Calculated properties

With r2SCAN+D3(BJ), we obtain for As4Se3SBr4 in Cm a mean atomic volume of 26.4 Å³ per atom.